compound & symmetry & case & method & remark & result \\
\hline
SiH3Cl(ads) → SiH2Cl(ads) + H(ads) on Si-terminated RhSi(011), MnP structure with axes b < a < c, at an Cl precoverage of 8.8 nm⁻² & - & A = 1.58 nm² & harmonic transition-state theory on r2SCAN+rVV10//rev-vdW-DF2 & the same calculation in rev-vdW-DF2 missed its lab check on clean surfaces' barriers & log10(k_1/s⁻¹), forward step, T = 200 °C 5.1; log10(k_1/s⁻¹), forward step, T = 300 °C 6.1; log10(k_1/s⁻¹), forward step, T = 400 °C 6.9; log10 of the reactive uptake coefficient at 300 °C, excluding site blocking by the layer -6.9 \\
breakdown of surface-bound CH2NH2 to adsorbed CH2 and NH2 fragments on (010)-oriented ScSi (Sc/Si surface termination, unit cell edges c < a < b) & - & - & optB88-vdW//rev-vdW-DF2 & the same calculation in rev-vdW-DF2 missed its lab check & energy barrier for the surface reaction from the adsorbed initial state 1.16 eV \\
a-Al2O3 (7.2 OH/nm²) & - & band of the Al-O stretch of OH bonded to Al (mixed with the antisymmetric Al-O stretch of OH bonded to three Al; the 3rd highest in wavenumber of 3 such; one mode per cell), simulation cell of 1.1 nm² & rev-vdW-DF2 & not checked against measurements; one small patch, and a learned potential made the glass; less sure, as it couples to atoms that were held & surface-normal component of the infrared intensity per cell 61 km/mol \\
the gas-phase protolysis ZnCl2 + CH3CH(CH3)OH → Zn(CH3CH(CH3)O)Cl + HCl & - & - & ωB97M-V//ωB97X-D3(BJ) & - & ΔH of reaction at 298 K 85.6 kJ/mol; Gibbs free energy of the products relative to the reactants at 100 °C and 1 bar 89.9 kJ/mol; Gibbs free energy of the products relative to the reactants at 200 °C and 1 bar 91.6 kJ/mol; Gibbs free energy of the products relative to the reactants at 300 °C and 1 bar 93.2 kJ/mol; Gibbs free energy of the products relative to the reactants at 400 °C and 1 bar 94.9 kJ/mol \\
amorphous InGaO_x (In/Ga = 1/2) & - & Ga atom (bonded to 4 O; 3.46 Å from the defect) at an O vacancy holding two H (charge +2; as one H on metal and a hydroxyl; the missing O was bonded to 3 Ga; nearest metals Ga at 1.8 Å, Ga at 2.3 Å, Ga at 2.7 Å, Ga at 3.0 Å and Ga at 3.0 Å) & LAK on r2SCAN geometries & such values missed their lab check; a learned potential made the glass & quadrupole interaction constant C_Q of the ⁷¹Ga nucleus -17.0 MHz \\
the gas-phase oxidative addition IrCp + CH4 → IrH(CH3)Cp & - & - & PW6B95-D3(BJ)//ωB97X-D3(BJ) & the same calculation in ωB97M-V missed its lab check on activation energies; DFT didn't confirm the whole path; strong spin-orbit coupling is left out & TS enthalpy at 298 K relative to separated reactants (singlet pathway, step 2 of 2) -43.5 kJ/mol \\
thermal ALD of W on W(110) using WCl5 and SiH4 & - & doses: 10 Pa for 2 s then 100 Pa for 10 s, with 5 s purges & a mean-field microkinetic model on rev-vdW-DF2 (worse than guessing on published processes) & this model missed its lab check; some by-products' volatility is assumed; no growth of W; that may be false, as this functional puts deposition too far uphill; a gap in growth may be false, as a full layer can jam in the model & net growth per cycle (GPC) of W at 200 °C 0.021 atoms/nm² \\
amorphous InGaO_x (In/Ga = 1/5) & - & O atom (bonded to 1 In and 2 Ga; 2.60 Å from the defect) at an O vacancy (charge +2; the missing O was bonded to 2 In and 2 Ga; nearest metals Ga at 1.7 Å, Ga at 2.2 Å, In at 2.5 Å, In at 2.9 Å and Ga at 3.1 Å) & r²SCAN & not checked against measurements; a learned potential made the glass; includes a lasting rearrangement of the glass; without the cell's charged background, about 0.2 eV higher per unit of positive charge; with the core hole its sign may differ & initial-state O 1s binding energy relative to the average for oxygen in the defect-free film 0.34 eV; O 1s binding energy shift in the initial-state approximation, relative to the same atom without the defect 0.19 eV \\
wurtzite AlN & P63mc & Hf on Al's site next to Y on Al's site, charge +1, atom: Hf with 5 N at 2.02 to 2.77 Å, part of the defect & r2SCAN ΔSCF & such values missed their lab check, which had only other elements; the frozen core may make Hf's shifts 10 to 20% too large & Hf 4f XPS chemical shift vs. Hf on the Al site (q = +1) -0.21 eV; initial-state component of the Hf 4f XPS chemical shift, referenced to hafnium substituting for aluminum in the +1 charge state -0.19 eV; final-state contribution to the Hf 4f core-level shift relative to Hf on the Al site in charge state +1 -0.02 eV \\
F-terminated m-HfO2(-111) (18.3 F nm⁻²) & - & surface Hf atom (bonded to 3 O and 4 F, and to C of the adsorbate; 2.2 Å below the adsorbate-free surface's top heavy atom) beside intact adsorbed AlEt3, 0.76 nm⁻² coverage & r2SCAN ΔSCF on r2SCAN+rVV10 geometries & its lab check passed, but had no case like this; the surface is metastable, as it has a lower form; partly dissociated, with a bond stretched by over 18%; a bond of the surface opens; less sure, as electrons probably drifted into a level that the hole pulls down; less sure for a transition metal in a compound & Hf 4f7/2 CLS relative to the substrate component 0.48 eV; screening component of the substrate-referenced hafnium 4f7/2 binding-energy shift -0.02 eV \\
a free-standing (101) film of 8 cation layers cut from polar orthorhombic (Pca21) ZrO2 & - & polar axis c, at +1.5% biaxial strain, bare & HSE06 on r2SCAN+rVV10 geometries & not checked against measurements; it may have no barrier to the lower form; only metastable; the k-mesh can miss a band edge & electron affinity E_vac − E_C (bulk E_C, surface with positive bound polarization charge) 1.20 eV \\
Ga vacancy near the HfO2/GaN(0001) interface & - & 6.1 Å inside GaN from its Ga-polar (0001) interface with HfO2 (interface 1), bonded to 4 N & HSE06 & one site in one model; a metastable level; a broken-symmetry spin state; this method missed its lab check & vertical CTL from q = +1 to q = 0 with respect to the GaN VBM 1.12 eV; E(q = 0, geometry of q = +1) − E(q = 0, relaxed geometry) 0.41 eV; vertical CTL from q = 0 to q = +1 with respect to the GaN VBM 0.18 eV; E(q = +1, geometry of q = 0) − E(q = +1, relaxed geometry) 0.52 eV; mass-weighted distortion ΔQ (+1/0) 2.0 amu^½ Å \\